Computed values

Q: What does r²SCAN give for La2Zn7Ga intermetallic [P4mm, No. 99]?
A: The average energy of a set of vacancies is 1.48 eV.

Task: estimate the r²SCAN result for the platinum silver silicide Pt5AgSi [P4/mmm, No. 123].
Answer: average energy of a set of vacancies 0.57 eV